Simulation summary

tetragonal CsRb₂TlCl₄ (space group I4/mmm); DSH+SOC; calculated band gap E_g 5.91 eV
tetragonal YScIn₂N₄ (space group P4mm), [001] axis strained uniaxially by -2%; DFT-HSE06; calculated band gap E_g 1.53 eV
orthorhombic Li₂PbSe₃ (space group Imm2); B3LYP; calculated band gap E_g 1.55 eV
NaSnSb (space group R3m); HSE12s; calculated band gap E_g 0.16 eV